Computed values

compound; system; method; remark; energy required to form the defect in charge state +1 [eV]
F_O in amorphous In-Ga-Zn-O (In:Ga:Zn = 2:1:3); E_F at CBM, vs. ½F2 and ½O2, original O-site coordination: 1 Ga (1.87 Å) + 3 Zn (1.97, 2.02, 2.20 Å); r2SCAN meta-GGA; "a learned potential made the glass; not checked against measurements; one site in one model"; -1.45